DFT results

DD-r2SCAN run on w-aluminum nitride, N vacancy defect, net spin moment: 0 μB for charge +3, 1 μB for charge +2 (remark: such values missed their lab check) finished: relaxation energy (charge +3, from the geometry of charge +2) = 1.16 eV, Huang Rhys factor (charge +3, from the geometry of charge +2) = 28, effective phonon energy (charge +3, along the +3/+2 configuration coordinate) = 37 meV, relaxation energy (charge +2, from the geometry of charge +3) = 1.27 eV, Huang Rhys factor (charge +2, from the geometry of charge +3) = 28, effective phonon energy (charge +2, along the +3/+2 configuration coordinate) = 41 meV
ωB97M-V//ωB97X-D3(BJ) run on gaseous MoBr5, name: molybdenum pentabromide finished: Mo 4d share of the orbital emptied by vertical ionization = 64 %, Br 4p share of the orbital emptied by vertical ionization = 34 %, root-mean-square radius of the orbital emptied by vertical ionization = 1.8 Å
r2SCAN+rVV10 run on perovskite BaTiO3 with 1 Ba for Ti and 1 O vacancy in 8 formula units, lowest arrangement found, stress-free, space group Cm, pseudocubic axes a ≤ b ≤ c (remark: not checked against measurements; an anion lies between two sites, so this means little; includes local shifts around the defects) finished: mean polar displacement of Ti along a = 0.023 Å, mean polar displacement of Ti along b = 0.065 Å, mean polar displacement of Ti along c = 0.307 Å
RPBE on r2SCAN geometries run on nickel monoaluminide (Pm-3m), hafnium on a nickel site at an antiphase domain boundary lying on (110), R = 1/2[1-11], after in-plane sliding away from the ideal structure (remark: not checked against measurements) finished: segregation energy (on the site nearest the fault plane, negative if bound) = -0.696 eV
RPBE//r2SCAN+rVV10 run on Si(111), with one Cl on each top Si atom, after adsorbing 1.7 Cl per nm², reaction HCl(g) → Cl(surface) + 1/2 H2(g), 1.15 nm² cell (remark: r2SCAN+rVV10 missed its lab check on metals; a rebuilt layer, which a real surface needn't reach) finished: mean reaction energy (from zero up to this coverage) = 1.03 eV
RPBE//rev-vdW-DF2 run on SiHCH₃* → CH₃* + SiH* on the Si-terminated C49-TiSi₂(021) surface (a < c < b) finished: activation barrier from the adsorbed reactant = 1.22 eV
ωB97M-V//ωB97X-D3(BJ) run on ion-pair production in the gas phase (e + WF₅(SH) → WF₅⁺ + SH⁻ + e) (remark: not checked against measurements) finished: thermochemical threshold energy at 0 K = 9.08 eV
RPBE on r2SCAN geometries run on Al (Fm-3m), intrinsic stacking fault on (111) finished: fault energy = 120 mJ/m²
r2SCAN ΔSCF on r2SCAN+rVV10 geometries run on p(2×2)-O/Ir(111) (0.25 ML, fcc hollow), C atom (in C3H9Si; bonded to 3 H and Si; one of 3 alike) of reacted SiHMe3 (split into C3H9Si (on O) and H (on O)), adsorption density 0.98 nm⁻² (remark: not checked against measurements; other products may be lower) finished: core-level C 1s binding-energy shift (relative to C bonded to 3 H and Si in gaseous SiHMe3, after adding the adsorbate-free surface's work function) = -0.70 eV, initial-state part of the C 1s shift (relative to C bonded to 3 H and Si in gaseous SiHMe3, after adding the adsorbate-free surface's work function) = 1.28 eV, final-state (screening) part of the C 1s shift (relative to C bonded to 3 H and Si in gaseous SiHMe3, after adding the adsorbate-free surface's work function) = -1.98 eV
r²SCAN run on 4H-SiC (P63mc), O on C's site next to O on C's site, 4H polytype, charge +2, on the C site with 4 Si at 1.88 to 1.90 Å finished: Bader charge of Si (one atom 2.0 Å from the defect's centre) = 2.02 e, Bader charge of Si (one atom 2.1 Å from the defect's centre) = 2.80 e, Bader charge of Si (one atom 2.2 Å from the defect's centre) = 2.80 e, Bader charge of C (one atom 2.5 Å from the defect's centre) = -2.72 e, Bader charge of Si (mean over 2 atoms 2.6 Å from the defect's centre) = 2.80 e, Bader charge of C (one atom 2.6 Å from the defect's centre) = -2.72 e
PBEsol (partly with r2SCAN force constants) + T-matrix and Boltzmann transport run on indium gallium zinc oxide (R3m), Au-for-In substitution, ordered cell, defect charge +2, defect density 1e20 cm⁻³, relaxation time approximation at 300 K, scattering by free carriers not included (remark: the same calculation in r2SCAN missed its lab check on dopants that give free carriers; the defect's scattering is probably a little low; the change in the bonds probably reaches beyond the atoms calculated; the real, disordered material conducts heat much less well) finished: phonon frequency (below which 50% of the heat is carried) = 1.4 THz, phonon mean free path (below which 50% of the heat is carried) = 230 nm
PBE0-D3(BJ)//ωB97X-D3(BJ) run on gas-phase dissociation LaMe2(OH) → LaMe2 + OH (remark: not checked against measurements) finished: bond dissociation energy at 0 K = 5.12 eV